compound, symmetry, theory, result
PbCd2O4, "Pbam, no. 55", r²SCAN, "proportion of the phonon thermal conductivity due to interband tunnelling at 300 K in r2SCAN 8 %; ratio of largest to smallest principal lattice thermal conductivity at 300 K from the phonon Boltzmann equation at the r²SCAN level 1.47; worst-direction phonon thermal conductivity kph at 300 K (Boltzmann transport, r2SCAN) 4.20 W/(m K); mode-averaged phonon linewidth normalized by frequency at 300 K with the r2SCAN meta-GGA 3.9 %; largest principal value of the r2SCAN BTE lattice thermal conductivity tensor at 300 K 6.18 W/(m K); phonon mean-free-path at a normalised accumulated thermal conductivity of 0.5 at 300 K (Peierls–Boltzmann equation, r²SCAN) 27.7 nm"
double perovskite Sr2YSbO6, -, r²SCAN, "proportion of the phonon thermal conductivity due to interband tunnelling at 300 K in r2SCAN 12 %; ratio of largest to smallest principal lattice thermal conductivity at 300 K from the phonon Boltzmann equation at the r²SCAN level 1.11; worst-direction phonon thermal conductivity kph at 300 K (Boltzmann transport, r2SCAN) 3.26 W/(m K); mode-averaged phonon linewidth normalized by frequency at 300 K with the r2SCAN meta-GGA 2.5 %; largest principal value of the r2SCAN BTE lattice thermal conductivity tensor at 300 K 3.60 W/(m K); phonon mean-free-path at a normalised accumulated thermal conductivity of 0.5 at 300 K (Peierls–Boltzmann equation, r²SCAN) 31.9 nm"
Rb5TaCu2P4, "P21/c, no. 14", Boltzmann equation in r2SCAN, "proportion of the phonon thermal conductivity due to interband tunnelling at 300 K in r2SCAN 38 %; average lattice thermal conductivity at 300 K from the Boltzmann transport equation with r2SCAN 0.43 W/(m K); ratio of largest to smallest principal lattice thermal conductivity at 300 K from the phonon Boltzmann equation at the r²SCAN level 1.72; worst-direction phonon thermal conductivity kph at 300 K (Boltzmann transport, r2SCAN) 0.35 W/(m K); mode-averaged phonon linewidth normalized by frequency at 300 K with the r2SCAN meta-GGA 3.9 %"
delta-Lu6UO12, -, r²SCAN, "proportion of the phonon thermal conductivity due to interband tunnelling at 300 K in r2SCAN 9 %; τ_4ph⁻¹/τ_tot⁻¹ for heat-carrying modes (r2SCAN-BTE, T = 300 K) 15 %"